{"compound": "tetragonal O2Zr", "system": "+1% uniaxial strain along [001]", "method": "LAK", "computed smallest direct gap [eV]": 4.839, "experiment": "O2Zr (tetragonal, P42/nmc): smallest direct gap 5.87 eV (film, nanostructure, 5 nm layers in Al2O3 nanolaminate, Al2O3 absorption subtracted, optical transmission and reflection)"}
{"compound": "BiLaMnO", "space_group": "P4/nmm, #129", "system": "at 4 GPa", "method": "r²SCAN", "volume [Å³ per atom]": 21.2}
{"compound": "CNTaZr", "space_group": "P4/mmm, #123", "method": "PBEsol", "density of states within about 0.2 eV of the Fermi level [states/eV per atom]": 0.316, "mean Fermi velocity [10⁵ m/s]": 8.893, "shear modulus (Hill average) [GPa]": 192.9, "Young's modulus (Hill average) [GPa]": 475.7, "elastic constant C11 [GPa]": 503.3, "elastic constant C12 [GPa]": 251.1}
{"compound": "CaO4S", "space_group": "F-43m, #216", "method": "PBE", "density [g/cm³]": 1.456, "mean distance to the nearest neighbour [Å]": 1.608, "lattice constant a [Å]": 8.533, "mean distance from the Ca site to its 4 nearest neighbours [Å]": 2.206, "experiment": "CaO4S (Cmcm): density 3 g/cm³ (298 K)"}
{"compound": "ordered Cd0.5Mg0.5S0.75Te0.25", "space_group": "P3m1, #156", "method": "MACE-MPA-0 (machine-learned potential)", "lowest optical phonon at the zone centre (negative if imaginary) [cm⁻¹]": 28.23}
{"compound": "Ta2TiW3", "space_group": "P2/m, #10", "system": "+2.4% biaxial strain in the (100) plane", "method": "EAM (force field)", "volume [Å³ per atom]": 17.3}
{"compound": "CsCl-type ClNa", "method": "r²SCAN", "remark": "doubtful: it includes the strain energy of another functional's geometry", "energy relative to the rocksalt structure [meV/atom]": 153.9}
{"compound": "CO2", "space_group": "P6222, #180", "system": "at 12 GPa", "method": "HSE06", "computed band gap [eV]": 8.82}